At the r2SCAN level, AlGaS2Te in Cc shows a D_calc of 3.696 g cm⁻³, an a-axis length of 10.07 angstrom, a lattice constant b of 10.08 angstrom, a lattice constant c of 7.156 angstrom, an angle β between the conventional lattice vectors a and c of 134.5 degrees and a mean separation ⟨d⟩ between gallium and its 4 closest neighbors of 2.392 angstrom.
According to r2SCAN, Li3Te2 in No. 164 has a D_calc of 3.867 g cm⁻³, a ⟨dNN⟩ of 2.802 angstrom, an a-axis length of 4.671 angstrom, a lattice constant c of 6.273 angstrom and a first-shell ⟨d⟩ at the Li site of 3.024 angstrom.
At the r2SCAN level, Be2Zn3Se4Te in Imm2 shows a D_calc of 5.067 g cm⁻³, a ⟨dNN⟩ of 2.383 angstrom, an a-axis length of 3.920 angstrom, a lattice constant b of 3.931 angstrom, a lattice constant c of 27.97 angstrom and a mean bond length between the Be site and its 4 nearest neighbours of 2.334 angstrom.
At the r2SCAN level, Sc2AlC in P63/mmc shows a D_calc of 3.038 g cm⁻³, a ⟨dNN⟩ of 2.490 angstrom, an a-axis length of 3.289 angstrom, a lattice constant c of 15.04 angstrom and a mean bond length between the C site and its 6 nearest neighbours of 2.267 angstrom.
According to r2SCAN, Mo2BSi in P63/mmc has a D_calc of 7.350 g cm⁻³, a ⟨dNN⟩ of 2.287 angstrom, an a-axis length of 3.219 angstrom, a lattice constant c of 11.62 angstrom and a mean bond length between the Si site and its 6 nearest neighbours of 2.531 angstrom.
According to r2SCAN, MoAu in No. 59 has a D_calc of 14.69 g cm⁻³, a ⟨dNN⟩ of 2.732 angstrom, an a-axis length of 3.323 angstrom, a lattice constant b of 3.324 angstrom, a lattice constant c of 5.994 angstrom and a mean bond length between the Mo site and its 12 nearest neighbours of 2.895 angstrom.
According to r2SCAN, Y3NiAl5 in No. 189 has a D_calc of 4.240 g cm⁻³, a ⟨dNN⟩ of 2.736 angstrom, an a-axis length of 6.956 angstrom, a lattice constant c of 4.302 angstrom and a first-shell ⟨d⟩ at the Y site of 2.804 angstrom.
At the r2SCAN level, K3RbCl4F4 in No. 38 shows a D_calc of 2.571 g cm⁻³, a ⟨dNN⟩ of 2.379 angstrom, an a-axis length of 5.410 angstrom, a lattice constant b of 5.409 angstrom, a lattice constant c of 18.56 angstrom and a mean separation ⟨d⟩ between rubidium and its 5 closest neighbors of 2.744 angstrom.
At the HSE06 level, LaGaSe2 in R-3m shows a D_calc of 5.119 g cm⁻³, a ⟨dNN⟩ of 3.057 angstrom, an a-axis length of 4.355 angstrom, a lattice constant c of 21.72 angstrom and a mean bond length between the La site and its 6 nearest neighbours of 3.014 angstrom.
According to r2SCAN, SrAlAgSn2 in No. 119 has a D_calc of 5.888 g cm⁻³, a ⟨dNN⟩ of 2.959 angstrom, an a-axis length of 4.713 angstrom, a lattice constant c of 11.68 angstrom and a mean bond length between the Al site and its 4 nearest neighbours of 2.793 angstrom.
According to r2SCAN, CuGaO2 in No. 122 has a D_calc of 5.806 g cm⁻³, a ⟨dNN⟩ of 1.922 angstrom, an a-axis length of 4.655 angstrom, a lattice constant c of 8.727 angstrom and a shortest distance between copper and a neighbouring atom of 2.100 angstrom. When CuGaO2 (R-3m) is measured, the density is 6.034 g/cm³ (X-ray).
At the r2SCAN level, wurtzite ZnSe in P63mc shows a D_calc of 5.269 g cm⁻³, a ⟨dNN⟩ of 2.453 angstrom, an a-axis length of 3.998 angstrom, a lattice constant c of 6.573 angstrom and a shortest distance between zinc and a neighbouring atom of 2.453 angstrom. Experimentally, ZnSe (P63mc) has a density of 5.266 g/cm³ (wurtzite) and a = 4 Å (wurtzite, metastable phase).
According to r2SCAN, Ga4AlInAs2Sb4 in No. 5 has a D_calc of 5.273 g cm⁻³, a ⟨dNN⟩ of 2.586 angstrom, an a-axis length of 6.058 angstrom, a lattice constant b of 18.15 angstrom, a lattice constant c of 6.057 angstrom and an angle β between the conventional lattice vectors a and c of 90.05 degrees.
According to r2SCAN, Al4GeO8 in C2/m has a D_calc of 3.989 g cm⁻³, a ⟨dNN⟩ of 1.793 angstrom, an a-axis length of 11.73 angstrom, a lattice constant b of 2.911 angstrom, a lattice constant c of 9.145 angstrom and an angle β between the conventional lattice vectors a and c of 124.6 degrees. When Al4GeO8 (phase not stated) is measured, the density is 3.63 g/cm³.
According to r2SCAN, ZrRhPt in No. 194 has a D_calc of 13.04 g cm⁻³, a ⟨dNN⟩ of 2.673 angstrom, an a-axis length of 4.549 angstrom, a lattice constant c of 5.530 angstrom and a mean bond length between the Zr site and its 11 nearest neighbours of 2.838 angstrom.
According to r2SCAN, PbAsO2I in No. 63 has a D_calc of 6.936 g cm⁻³, a ⟨dNN⟩ of 2.351 angstrom, an a-axis length of 5.757 angstrom, a lattice constant b of 13.89 angstrom, a lattice constant c of 5.283 angstrom and a mean separation ⟨d⟩ between arsenic and its 4 closest neighbors of 1.954 angstrom.
According to r2SCAN, Ca2Zn2Sb2O in No. 194 has a D_calc of 5.002 g cm⁻³, a ⟨dNN⟩ of 2.423 angstrom, an a-axis length of 4.336 angstrom, a lattice constant c of 19.18 angstrom and a first-shell ⟨d⟩ at the Ca site of 2.976 angstrom.
At the r2SCAN level, NbPdAl in No. 194 shows a D_calc of 7.958 g cm⁻³, a ⟨dNN⟩ of 2.629 angstrom, an a-axis length of 4.507 angstrom, a lattice constant c of 5.368 angstrom and a mean bond length between the Al site and its 11 nearest neighbours of 2.795 angstrom.
At the r2SCAN level, full-Heusler MnNi2Sb shows a D_calc of 8.917 g cm⁻³, a ⟨dNN⟩ of 2.610 angstrom, an a-axis length of 6.028 angstrom and a mean bond length between the Mn site and its 8 nearest neighbours of 2.610 angstrom. Experimentally, it has a = 6.027 Å (L2_1 Heusler austenite).
At the r2SCAN level, GeO2 in No. 33 shows a D_calc of 3.754 g cm⁻³, an a-axis length of 5.153 angstrom and a lattice constant c of 5.054 angstrom. As measured, GeO2 (tetragonal, P42/mnm) has a density of 6.3 g/cm³.
According to r2SCAN, Ta2Mn in I4/mcm has a D_calc of 14.29 g cm⁻³, a ⟨dNN⟩ of 2.605 angstrom, an a-axis length of 6.179 angstrom, a lattice constant c of 5.075 angstrom and a mean separation ⟨d⟩ between tantalum and its 15 closest neighbors of 3.024 angstrom.
At the HSE06 level, Cs2PdH3Cl in No. 38 shows a D_calc of 3.687 g cm⁻³, a ⟨dNN⟩ of 2.168 angstrom, an a-axis length of 4.435 angstrom, a lattice constant b of 9.855 angstrom, a lattice constant c of 8.464 angstrom and a first-shell ⟨d⟩ at the H site of 1.617 angstrom.
According to r2SCAN, NiCuTe in No. 216 ((001) in-plane biaxial strain of -2%) has a D_calc of 8.463 g cm⁻³, a ⟨dNN⟩ of 2.517 angstrom, a shortest Ni nearest-neighbour distance of 2.517 angstrom, a distance from Ni to its farthest first-shell neighbor of 2.517 angstrom and a lattice strain perpendicular to the (001) planes of 3.279 %.
At the r2SCAN level, Ag2SiS2Te in No. 44 shows a D_calc of 4.935 g cm⁻³, a ⟨dNN⟩ of 2.328 angstrom, an a-axis length of 4.033 angstrom, a lattice constant b of 11.84 angstrom, a lattice constant c of 6.139 angstrom and a mean bond length between the Si site and its 2 nearest neighbours of 2.095 angstrom.
At the r2SCAN level, CoSc3N in No. 221 shows a D_calc of 4.146 g cm⁻³, a ⟨dNN⟩ of 2.364 angstrom, an a-axis length of 4.366 angstrom and a mean bond length between the Co site and its 12 nearest neighbours of 3.087 angstrom.
At the r2SCAN level, InAu5Al in No. 123 shows a D_calc of 14.53 g cm⁻³, a ⟨dNN⟩ of 2.699 angstrom, an a-axis length of 4.298 angstrom, a lattice constant c of 6.966 angstrom and a mean bond length between the In site and its 12 nearest neighbours of 2.981 angstrom.
At the r2SCAN level, MoPt in P4/nmm shows a D_calc of 15.70 g cm⁻³, a ⟨dNN⟩ of 2.723 angstrom, an a-axis length of 2.728 angstrom, a lattice constant c of 8.277 angstrom and a mean bond length between the Mo site and its 12 nearest neighbours of 2.799 angstrom. Experimentally, MoPt (phase not stated) has a density of 15.7 g/cm³ (approximate).
At the r2SCAN level, Mg2AsN3 in No. 36 shows a D_calc of 3.827 g cm⁻³, a ⟨dNN⟩ of 1.875 angstrom, an a-axis length of 9.929 angstrom, a lattice constant b of 5.746 angstrom, a lattice constant c of 5.036 angstrom and a mean separation ⟨d⟩ between arsenic and its 4 closest neighbors of 1.804 angstrom.
At the PBEsol level, Pd2Co5NiGe4 in Fmm2 shows a D_calc of 9.393 g cm⁻³, a ⟨dNN⟩ of 2.349 angstrom, an a-axis length of 7.074 angstrom, a lattice constant b of 7.078 angstrom, a lattice constant c of 12.10 angstrom and a mean bond length between the Pd site and its 9 nearest neighbours of 2.654 angstrom.
At the r2SCAN level, BeZn5Se6 in No. 156 shows a D_calc of 5.128 g cm⁻³, a ⟨dNN⟩ of 2.397 angstrom, an a-axis length of 3.941 angstrom, a lattice constant c of 19.49 angstrom and a mean bond length between the Be site and its 4 nearest neighbours of 2.338 angstrom.
According to r2SCAN, ScLaRu2Sn2 in P4mm has a D_calc of 7.374 g cm⁻³, a ⟨dNN⟩ of 2.776 angstrom, an a-axis length of 4.504 angstrom, a lattice constant c of 6.920 angstrom and a mean bond length between the Sc site and its 10 nearest neighbours of 3.078 angstrom.
At the r2SCAN level, Cu2ZnGeSe3Te in No. 8 shows a D_calc of 5.665 g cm⁻³, a ⟨dNN⟩ of 2.429 angstrom, an a-axis length of 8.085 angstrom, a lattice constant b of 8.019 angstrom, a lattice constant c of 6.960 angstrom and an angle β between the conventional lattice vectors a and c of 125.1 degrees.